Calculated properties

Compound; Symmetry; Functional; Remark; Enthalpy of formation [eV/atom]; measured
RbBr2Cl; P4/mmm; RPBE; doubtful: it includes the strain energy of another functional's geometry; -0.98; -
ordered Sc₀.₈Al₀.₂N; C2/m; DFT (PBEsol); -; -1.86; -
NaAgClI; P4/mmm; PET-MAD-S 1.6 (machine-learned potential); -; -1.17; -
hafnium cobalt boride (HfCo₃B₂); P6/mmm; r2SCAN meta-GGA; -; -0.50; -
barium lead titanium oxide (BaPbTi₂O₆); Amm2; DFT (PBEsol); -; -2.82; -
CoP (cobalt monophosphide); P6₃/mmc; DFT-LDA; -; -0.68; CoP (Pnma): formation enthalpy -35 kcal/mol (298 K)
VHI; P63/mmc; AM05; doubtful: it includes the strain energy of another functional's geometry; 0.19; -
TlSe-type In₀.₅Ga₀.₅Se; I4/mcm; PET-OMat-S (machine-learned potential); -; -0.50; -